- tungsten gallium phosphide (W$_2$GaP) in P4mm, at the lattice parameters of W$_2$SiP: SOGGA11 (remark: without LO-TO splitting) highest Γ-point phonon frequency 291 cm-1
- cadmium lead sulfide (CdPbS$_2$) in R3m: r2SCAN (remark: without LO-TO splitting) highest Γ-point phonon frequency 288 cm-1